Simulation summary

1. Ti2GaC (No. 166), neutral interstitial carbon (C_i), 64 atoms per supercell: hybrid DFT (HSE06) N(E) within ~0.4 eV of E_F 0.278 states/eV per atom
2. Y5Si3 (No. 193), gadolinium on the yttrium site (Gd_Y) (15-fold site), on 1 of 20 sublattice sites: DFT (PBEsol) unit-cell parameter a 8.378 Å, unit-cell parameter c 6.291 Å, average bond length at the dopant site (15 nearest neighbors) 3.474 Å, relative change in mean atomic volume 0.145 %
3. Ba2CuPoO6 (Fm-3m): DFT (r2SCAN) N(E) within ~0.4 eV of E_F 0.257 states/eV per atom
4. Ca4MgSn3 (No. 15): HSE03 N(E) within ~0.4 eV of E_F 0.582 states/eV per atom
5. BaAuNiSn2(100) surface (No. 129), 4.7 Å slab: hybrid DFT (HSE06) (remark: doubtful: it includes the strain energy of another functional's geometry) surface energy γ 0.65 J/m²
6. Ba2IrAgC (P4/mmm), neutral Ir vacancy, 30-atom cell: DFT (r2SCAN) average outward relaxation of the first-neighbor shell around the defect 0.430 Å, displacement d_max of the most displaced host atom 0.598 Å
7. ScRhCoIn(110) surface (No. 216), 11.0 Å slab: DFT (r2SCAN) mean nearest-neighbor separation 2.623 Å, height difference between the highest and lowest nuclei in the film 9.348 Å, shortest interatomic distance 2.483 Å
8. SrAu4CuGa2 (R-3m), (10-10) surface, 6.3 Å film: DFT (r2SCAN) N(E) within ~0.2 eV of E_F 0.397 states/eV per atom
9. Ca2FePbO6 (P21/c), Li substituting for Ca, 1 in 8: hybrid DFT (HSE06) (remark: not the ground state) unit-cell parameter a 5.425 Å, lattice parameter b 5.649 Å, unit-cell parameter c 9.464 Å, relative change in mean atomic volume -2.429 %
10. In3GaAsSb3 (R3m), Cd substituting for In (next to 3 As and 1 Sb), 1 in 12: DFT (r2SCAN) unit-cell parameter a 4.466 Å, unit-cell parameter c 44.19 Å, average bond length at the dopant site (4 nearest neighbors) 2.713 Å, relative change in mean atomic volume -0.459 %
11. KRbGeI4 (Cmcm): DFT (r2SCAN) E_f -1.21 eV per atom
12. Al2In2SbTe3 (No. 44): DFT (r2SCAN) V/N 27.2 Å³/atom
13. SrSeO3(100) surface (No. 11), 8.4 Å slab: DFT-LDA ionisation energy 5.56 eV
14. Pt7Ag4 (C2/m), (100) surface, 8.9 Å film: HISS (remark: doubtful: it includes the strain energy of another functional's geometry) surface energy γ 1.35 J/m²
15. BiSb3S3Te3 (No. 6), isolated sheet, 2L: HSE06+D3 (remark: doubtful) ionisation energy 5.14 eV
16. LaZnAl (No. 62): SevenNet-l3i5 (machine-learned potential) V/N 23.4 Å³/atom
17. Na2MgZrSe4 (No. 10): hybrid DFT (HSE06) V/N 23.0 Å³/atom
18. Ta2MoS5Se, neutral selenium vacancy (V_Se) in a sheet, 36 atoms per supercell: DFT (r2SCAN) thickness t measured between outermost atomic centres 3.346 Å, average outward relaxation of the first-neighbor shell around the defect 0.213 Å, displacement d_max of the most displaced host atom 0.538 Å
19. Hf6MoAl(100) surface (No. 139), 9.0 Å slab: DFT (r2SCAN) N(E) within ~0.2 eV of E_F 0.899 states/eV per atom
20. ordered LaIr2In0.5Ga1.5 (No. 115): hybrid DFT (HSE06) N(E) within ~0.4 eV of E_F 0.357 states/eV per atom
21. ordered GeTe0.5S1.5 (No. 5): DFT (r2SCAN) Debye characteristic temperature from elastic data 210.0 K
22. CaNiSb2 (P4/nmm): SevenNet-0 (machine-learned potential) minimum optical phonon frequency ω_min at the Γ point (imaginary modes negative) -58.14 cm-1
23. Mg3MnN3 (Cmcm), C substituting for N (6-fold site), 1 in 12: r2SCAN+rVV10 substitution energy E_sub 2.91 eV
24. Pt7In3 (No. 2): hybrid DFT (HSE06) N(E) within ~0.4 eV of E_F 0.385 states/eV per atom
25. ZnGeP2 (No. 5): hybrid DFT (HSE06) unit-cell parameter a 5.392 Å, lattice parameter b 5.392 Å, unit-cell parameter c 5.524 Å, ρ 4.135 g/cc, mean nearest-neighbor separation 2.354 Å, mean Ge–neighbor distance (4 nearest neighbors) 2.354 Å [lab value: ZnGeP2 (chalcopyrite, I-42d): density = 4.17 g/cm³]
26. Tl3PO4 (No. 173), lead on the thallium site (Pb_Tl), Pb doping level: 8.33%: DFT (r2SCAN) unit-cell parameter a 8.475 Å, unit-cell parameter c 5.072 Å, average bond length at the dopant site (3 nearest neighbors) 2.321 Å, relative change in mean atomic volume -1.398 %
27. Sn3Te (No. 123): v2-sregTM (remark: doubtful) average Fermi velocity 8.166 10⁵ m/s
28. Rb2NbCl6 (Fm-3m), O substituting for Cl, 1 in 24: DFT (r2SCAN) substitution energy E_sub -1.79 eV
29. KBr (No. 160): DFT (PBEsol) isotropic shear modulus μ (Hill approximation) 7.48 GPa, isotropic Young's modulus in the Voigt–Reuss–Hill (VRH) scheme 19.27 GPa, elastic tensor component C11 22.35 GPa, elastic tensor component C12 10.65 GPa, elastic tensor component C13 10.05 GPa, elastic tensor component C33 31.43 GPa [lab value: KBr (Fm-3m): shear modulus = 7.9 GPa, Young's modulus = 27.4 GPa]
30. ZrIn3 (I4/mmm), (100) surface, 10.6 Å film: r2SCAN+SOC surface energy γ 1.22 J/m²
31. PtNi3 (R-3m), (10-10) surface, 6.8 Å film: r2SCAN+rVV10 WF 4.92 eV
32. Ir2Pt(0001) surface (No. 164), 20.0 Å slab: HISS N(E) within ~0.2 eV of E_F 0.814 states/eV per atom